Calculations on monoclinic KScAu2Al2 (Cm) with PBE yield a D(E) averaged from about 0.2 eV below to about 0.2 eV above EF of 0.611 states/eV per atom.

Calculations on a two-dimensional (2D) nanosheet of Nb2CS2 (uniaxial strain of +2% parallel to the shortest primitive vector) with r²SCAN yield a D(E) averaged from about 0.2 eV below to about 0.2 eV above EF of 0.283 states/eV per atom.

Calculations on hexagonal GaAs (P6_3/mmc) with r²SCAN yield a D(E) averaged from about 0.2 eV below to about 0.2 eV above EF of 0.397 states/eV per atom, a mean Fermi speed of 7.638 10⁵ m/s and an energy relative to zinc blende of 438.2 meV atom⁻¹.

Calculations on orthorhombic CoCuGaSb (Pmc2_1) (biaxial ε∥ = +2%, (001) plane) with PW91 yield a D(E) averaged from about 0.2 eV below to about 0.2 eV above EF of 0.365 states/eV per atom.

Calculations on ScVGe4 (F222) with WC yield a D(E) averaged from about 0.2 eV below to about 0.2 eV above EF of 0.427 states/eV per atom.

Calculations on WCTe (Cmc21) with r²SCAN yield a D(E) averaged from about 0.2 eV below to about 0.2 eV above EF of 0.453 states/eV per atom.

With PBEsol, we obtain for Eu3Ga (Fm-3m) a D(E) averaged from about 0.2 eV below to about 0.2 eV above EF of 0.984 states/eV per atom, a mean Fermi speed of 2.364 10⁵ m/s, a spin polarisation in the vicinity of the Fermi level of 68.35 % and a max. atomic spin moment ms of 6.809 μB.

Calculations on cubic K2MoCl6 (Fm-3m) with SCAN yield a D(E) averaged from about 0.2 eV below to about 0.2 eV above EF of 0.482 states/eV per atom, a spin polarisation in the vicinity of the Fermi level of 100 % and a max. atomic spin moment ms of 1.775 μB.

With PBEsol, we obtain for orthorhombic PbZn2Se3 (Immm) (at the lattice parameters of HgZn2Se3) a D(E) averaged from about 0.2 eV below to about 0.2 eV above EF of 0.170 states/eV per atom.

With WC, we obtain for rhombohedral ZrMoN2 (R-3m) a D(E) averaged from about 0.2 eV below to about 0.2 eV above EF of 0.533 states/eV per atom.

Calculations on rhombohedral TaVC2 (R-3m) with PBE yield a D(E) averaged from about 0.2 eV below to about 0.2 eV above EF of 0.394 states/eV per atom and a mean Fermi speed of 5.023 10⁵ m/s.

With PBEsol, we obtain for rhombohedral PbZnSiS4 (R3m) (biaxial ε∥ = -1%, (0001) plane) a D(E) averaged from about 0.2 eV below to about 0.2 eV above EF of 0.237 states/eV per atom.

Calculations on orthorhombic RuB2 with r2SCAN+rVV10 yield a D(E) averaged from about 0.2 eV below to about 0.2 eV above EF of 0.195 states/eV per atom.

Calculations on L12 AuCu3 (Pm-3m) (biaxial ε∥ = -1.6%, (001) plane) with BLYP yield a D(E) averaged from about 0.2 eV below to about 0.2 eV above EF of 0.285 states/eV per atom, an elastic strain energy of 1.888 meV atom⁻¹ and an average in-plane stress (tensile positive) of -1.631 GPa.

Calculations on cubic RhAgCd2 (Fm-3m) (at the lattice parameters of AuAgCd2) with PBE yield a D(E) averaged from about 0.2 eV below to about 0.2 eV above EF of 0.512 states/eV per atom, a mean Fermi speed of 6.644 10⁵ m/s, an isotropically averaged Drude plasma energy of 5.993 eV and a ρ × λ (directional average) of 10.42 10⁻¹⁶ Ω m².

Calculations on orthorhombic TiW (Cmmm) with PBE yield a D(E) averaged from about 0.2 eV below to about 0.2 eV above EF of 1.406 states/eV per atom and a mean Fermi speed of 4.020 10⁵ m/s.

With r²SCAN, we obtain for orthorhombic SnSi2 (Imma) a D(E) averaged from about 0.2 eV below to about 0.2 eV above EF of 0.093 states/eV per atom.

With vdW-DF-cx, we obtain for tetragonal MnFeCo (I4mm) (remark: doubtful) a D(E) averaged from about 0.2 eV below to about 0.2 eV above EF of 1.405 states/eV per atom, a mean Fermi speed of 2.741 10⁵ m/s, a spin polarisation in the vicinity of the Fermi level of -19.90 % and a max. atomic spin moment ms of 1.375 μB.

With vdW-DF-C09, we obtain for AuGaO2 (P4mm) a D(E) averaged from about 0.2 eV below to about 0.2 eV above EF of 0.523 states/eV per atom.

Calculations on trigonal GePbCSn (P3m1) with PBEsol yield a D(E) averaged from about 0.2 eV below to about 0.2 eV above EF of 0.508 states/eV per atom and a mean Fermi speed of 6.646 10⁵ m/s.

Calculations on orthorhombic CoPtNi (Imm2) (biaxial ε∥ = +2%, (001) plane) with PBE yield a D(E) averaged from about 0.2 eV below to about 0.2 eV above EF of 1.011 states/eV per atom, a mean Fermi speed of 3.094 10⁵ m/s, a spin polarisation in the vicinity of the Fermi level of -66.27 %, a max. atomic spin moment ms of 1.998 μB, an elastic strain energy of 10.08 meV atom⁻¹ and an average in-plane stress (tensile positive) of 6.897 GPa.

Calculations on BaRhAgAs2 (I-4m2) (+3% biaxial strain in the (001) plane, other dimensions held) with SCAN yield a D(E) averaged from about 0.2 eV below to about 0.2 eV above EF of 0.630 states/eV per atom.

Calculations on FeMnSSe (R3m) (on the lattice of MgMnSSe) with r²SCAN yield a D(E) averaged from about 0.2 eV below to about 0.2 eV above EF of 0.781 states/eV per atom, a mean Fermi speed of 2.247 10⁵ m/s, a spin polarisation in the vicinity of the Fermi level of -44.24 % and a max. atomic spin moment ms of 4.399 μB.

With AM05, we obtain for hexagonal YZn5 (P6/mmm) a D(E) averaged from about 0.2 eV below to about 0.2 eV above EF of 0.318 states/eV per atom.

With PBE, we obtain for cubic TiNbCl6 (Fm-3m) a D(E) averaged from about 0.2 eV below to about 0.2 eV above EF of 0.677 states/eV per atom.

Calculations on tetragonal VMnAs (P4/nmm) ((100) plane strained biaxially by +2.25%, remaining dimensions unchanged) with PBEsol yield a D(E) averaged from about 0.2 eV below to about 0.2 eV above EF of 1.050 states/eV per atom, a spin polarisation in the vicinity of the Fermi level of 0.92 %, a max. atomic spin moment ms of 2.756 μB, an elastic strain energy of 8.605 meV atom⁻¹ and an average in-plane stress (tensile positive) of 4.791 GPa.

Calculations on monoclinic RuFe3N (C2) with PBEsol yield a D(E) averaged from about 0.2 eV below to about 0.2 eV above EF of 0.911 states/eV per atom, a spin polarisation in the vicinity of the Fermi level of -29.38 % and a max. atomic spin moment ms of 2.460 μB.

Calculations on TlAsGe2N4 (I-4) with vdW-DF2 yield a D(E) averaged from about 0.2 eV below to about 0.2 eV above EF of 0.692 states/eV per atom.

Calculations on hexagonal NbW2C3 (P-62m) (under an applied pressure of 10 GPa) with r²SCAN yield a D(E) averaged from about 0.2 eV below to about 0.2 eV above EF of 0.389 states/eV per atom.

Calculations on orthorhombic PtSi (under uniaxial strain of +1% in the [010] direction) with PBE yield a D(E) averaged from about 0.2 eV below to about 0.2 eV above EF of 0.236 states/eV per atom, an elastic strain energy of 0.767 meV atom⁻¹ and a tension-positive uniaxial stress of 1.645 GPa.

With SCAN, we obtain for δ-WN (P-6m2) (+1% biaxial strain in the (0001) plane) a D(E) averaged from about 0.2 eV below to about 0.2 eV above EF of 0.463 states/eV per atom and a mean Fermi speed of 7.627 10⁵ m/s.

With PBE, we obtain for CoNiSe2 (P-3m1) (at 2.5 GPa) a D(E) averaged from about 0.2 eV below to about 0.2 eV above EF of 0.817 states/eV per atom and a mean Fermi speed of 3.337 10⁵ m/s.